DFT results

Formula	Symmetry	Functional	Remark	Result
trigonal samarium oxysulfide	P$\bar{3}$m1	PBEsol, with the gap widened to HSE06's	4f levels left out	ε$_{∞}$ (scissor-corrected to the HSE06 gap) 4.7; ε$_{static}$ (E$_{g}$ widened to the HSE06 value) 15.0
AlB2-type hafnium diboride	P6/mmm	r2SCAN, for the best-conducting or the mean polarisation	above a zero of ε1 at 0.84 eV that is too damped to count	E$_{pl}$ of the lowest plasmon mode (best-conducting or average polarization) 21.99 eV
cubic CaRh$_{3}$C	Pm$\bar{3}$m	linear response in LDA	-	Stoner factor (maximum value) 0.58
(015)-oriented orthorhombic CuSi surface	Immm	r²SCAN	perhaps lowered by a distortion	E$_{surf}$ 0.99 J/m^2